Calculated properties

Q: What does PBEsol give for the point defect Cuᵢ⁰ in Si₃CGe₂ [P3m1] (24-atom supercell)?
A: The density of states within about 0.4 eV of the Fermi level is 0.178 states/eV per atom.

Q: What does PET-OMAD-S (machine-learned potential) give for AgInSn [P3m1]?
A: The formation energy is 0.02 eV/atom.

Task: estimate the MACE-MPA-0 (machine-learned potential) result for CoPtGe₂ [Pmn2₁].
Answer: bulk modulus 145 GPa

Q: What does PBEsol give for the point defect C(N) (site 1 of 3) in BaSi₆N₈ [Imm2] (12.5% C-doped)?
A: The lattice constant a is 7.856 Å, the lattice constant b is 9.574 Å, the lattice constant c is 4.864 Å, the mean distance from the doped site to its 2 nearest neighbours is 1.779 Å and the change in volume per atom is 1.771 %.